formula  symmetry  system  theory  result  measured
Cd3BeZn2Se6  P3m1, trigonal  -  PET-MAD-S 1.6 (machine-learned potential)  Voigt–Reuss–Hill shear modulus 21.03 GPa; E_Hill 55.86 GPa; elastic tensor component C11 81.39 GPa; elastic tensor component C12 37.83 GPa; elastic tensor component C13 35.09 GPa; elastic tensor component C33 112.5 GPa  -
Ga6AsBi5  C222, orthorhombic  -  PET-MAD-S 1.6 (machine-learned potential)  Voigt–Reuss–Hill shear modulus 26.82 GPa; E_Hill 67.16 GPa; Poisson's ratio (Hill) 0.252; polycrystalline P-wave velocity 3.399 km/s; transverse sound velocity vt of the polycrystalline aggregate 1.957 km/s; θD from elastic constants 207.3 K  -
MgPbSn4Se6  C2/m, monoclinic  -  MACE-MPA-0 (machine-learned potential)  Voigt–Reuss–Hill shear modulus 17.67 GPa; E_Hill 46.02 GPa; Poisson's ratio (Hill) 0.302; polycrystalline P-wave velocity 3.227 km/s; transverse sound velocity vt of the polycrystalline aggregate 1.719 km/s; θD from elastic constants 189.9 K  -
NiPtCoSi6  P3m1, trigonal  -  MACE-MPA-0 (machine-learned potential)  Voigt–Reuss–Hill shear modulus 38.54 GPa; E_Hill 107.1 GPa; elastic tensor component C11 210.4 GPa; elastic tensor component C12 126.9 GPa; elastic tensor component C13 138.1 GPa; elastic tensor component C33 236.8 GPa  -
C6Br6  P21/c, monoclinic  lattice fixed to that of C6Cl6  rVV10  Voigt–Reuss–Hill shear modulus 19.07 GPa; E_Hill 50.31 GPa; Poisson's ratio (Hill) 0.319  -
MgSc2HfO6  R-3  -  SevenNet-l3i5 (machine-learned potential)  Voigt–Reuss–Hill shear modulus 65.91 GPa; E_Hill 166.8 GPa; elastic tensor component C11 321.5 GPa; elastic tensor component C12 125.6 GPa; elastic tensor component C13 42.68 GPa; elastic tensor component C33 134.7 GPa  -
HfIn5N6  C2/m, monoclinic  -  PET-OMat-S (machine-learned potential)  Voigt–Reuss–Hill shear modulus 67.95 GPa; E_Hill 177.1 GPa; Poisson's ratio (Hill) 0.303; polycrystalline P-wave velocity 5.239 km/s; transverse sound velocity vt of the polycrystalline aggregate 2.787 km/s; θD from elastic constants 392.0 K  -
inverse Heusler CoFe2Ge  -  -  MACE-MPA-0 (machine-learned potential)  Voigt–Reuss–Hill shear modulus 79.00 GPa; E_Hill 210.2 GPa; elastic tensor component C11 258.9 GPa; elastic tensor component C12 180.1 GPa; elastic tensor component C44 125.4 GPa; Poisson's ratio (Hill) 0.330  -
SiTe3  P4/mmm, tetragonal  -  r²SCAN  Voigt–Reuss–Hill shear modulus 18.50 GPa; E_Hill 49.82 GPa; elastic tensor component C11 88.86 GPa; elastic tensor component C12 64.77 GPa; elastic tensor component C13 13.56 GPa; elastic tensor component C33 125.3 GPa  -
CSi5  R32, rhombohedral  -  PET-OMat-S (machine-learned potential)  Voigt–Reuss–Hill shear modulus 63.76 GPa; E_Hill 158.8 GPa; elastic tensor component C11 200.5 GPa; elastic tensor component C12 70.92 GPa; elastic tensor component C13 39.02 GPa; elastic tensor component C33 234.2 GPa  -
TiYGe  P4/nmm, tetragonal  -  MACE-MPA-0 (machine-learned potential)  Voigt–Reuss–Hill shear modulus 54.32 GPa; E_Hill 133.6 GPa; elastic tensor component C11 136.0 GPa; elastic tensor component C12 68.81 GPa; elastic tensor component C13 46.92 GPa; elastic tensor component C33 145.9 GPa  -
AuCs2Sb  Cmcm, orthorhombic  -  PET-OMat-S (machine-learned potential)  Voigt–Reuss–Hill shear modulus 6.04 GPa; E_Hill 15.75 GPa; Poisson's ratio (Hill) 0.305; polycrystalline P-wave velocity 1.970 km/s; transverse sound velocity vt of the polycrystalline aggregate 1.044 km/s; θD from elastic constants 98.54 K  -
SnAg4Eu  F-43m, cubic  -  PET-OMat-S (machine-learned potential)  Voigt–Reuss–Hill shear modulus 22.68 GPa; E_Hill 60.68 GPa; elastic tensor component C11 85.24 GPa; elastic tensor component C12 50.83 GPa; elastic tensor component C44 27.30 GPa; Poisson's ratio (Hill) 0.338  -
HfCdN2  I41/amd, tetragonal  -  r²SCAN  Voigt–Reuss–Hill shear modulus 97.52 GPa; E_Hill 250.4 GPa; elastic tensor component C11 357.6 GPa; elastic tensor component C12 174.3 GPa; elastic tensor component C13 137.8 GPa  -
CO2 (carbon dioxide)  P42/mnm, tetragonal  -  PET-MAD-S 1.6+D3(BJ) (machine-learned potential)  Voigt–Reuss–Hill shear modulus 4.73 GPa; E_Hill 12.22 GPa; elastic tensor component C11 11.69 GPa; elastic tensor component C12 8.67 GPa; elastic tensor component C13 8.34 GPa; elastic tensor component C33 14.18 GPa  CO2 (solid, Pa-3): Young's modulus 13.12 GPa (80 K)
Au2In2Te3S  C2  -  PET-OMAD-S (machine-learned potential)  Voigt–Reuss–Hill shear modulus 15.10 GPa; E_Hill 39.90 GPa; Poisson's ratio (Hill) 0.321; polycrystalline P-wave velocity 2.806 km/s; transverse sound velocity vt of the polycrystalline aggregate 1.440 km/s; θD from elastic constants 155.2 K  -
SnSeO  P31, trigonal  -  PET-MAD-S 1.6 (machine-learned potential)  Voigt–Reuss–Hill shear modulus 12.05 GPa; E_Hill 30.72 GPa; elastic tensor component C11 31.37 GPa; elastic tensor component C12 15.76 GPa; elastic tensor component C13 15.44 GPa; elastic tensor component C33 53.78 GPa  -
HfTiV2Pd12  I4/mmm  -  MACE-MPA-0 (machine-learned potential)  Voigt–Reuss–Hill shear modulus 92.83 GPa; E_Hill 237.5 GPa; elastic tensor component C11 315.2 GPa; elastic tensor component C12 89.94 GPa; elastic tensor component C13 133.4 GPa; elastic tensor component C33 267.9 GPa  -
PbCs2Cl5Br  I4mm, tetragonal  -  r²SCAN  Voigt–Reuss–Hill shear modulus 6.36 GPa; E_Hill 16.18 GPa; elastic tensor component C11 20.85 GPa; elastic tensor component C12 5.45 GPa; elastic tensor component C13 9.00 GPa  -
Ti3VSi2N2  P-3m1  -  PET-OMat-S (machine-learned potential)  Voigt–Reuss–Hill shear modulus 104.3 GPa; E_Hill 263.8 GPa; elastic tensor component C11 283.3 GPa; elastic tensor component C12 121.1 GPa; elastic tensor component C13 136.6 GPa; elastic tensor component C33 335.5 GPa  -
Si7Ge2Sn5  R3m, rhombohedral  -  PET-OMat-S (machine-learned potential)  Voigt–Reuss–Hill shear modulus 36.42 GPa; E_Hill 89.80 GPa; elastic tensor component C11 108.8 GPa; elastic tensor component C12 31.96 GPa; elastic tensor component C13 25.77 GPa; elastic tensor component C33 119.6 GPa  -
AuLaO3  Ama2, orthorhombic  -  SevenNet-l3i5 (machine-learned potential)  Voigt–Reuss–Hill shear modulus 39.86 GPa; E_Hill 105.0 GPa; Poisson's ratio (Hill) 0.317; polycrystalline P-wave velocity 4.262 km/s; transverse sound velocity vt of the polycrystalline aggregate 2.205 km/s; θD from elastic constants 294.4 K  -
Ta6O  C2/m  -  SevenNet-l3i5 (machine-learned potential)  Voigt–Reuss–Hill shear modulus 58.32 GPa; E_Hill 156.0 GPa; Poisson's ratio (Hill) 0.338; polycrystalline P-wave velocity 3.881 km/s; transverse sound velocity vt of the polycrystalline aggregate 1.921 km/s; θD from elastic constants 252.0 K  -
MgYNi2  P63/mmc  -  MACE-MPA-0 (machine-learned potential)  Voigt–Reuss–Hill shear modulus 31.53 GPa; E_Hill 83.72 GPa; elastic tensor component C11 120.3 GPa; elastic tensor component C12 58.25 GPa; elastic tensor component C13 65.33 GPa; elastic tensor component C33 109.6 GPa  -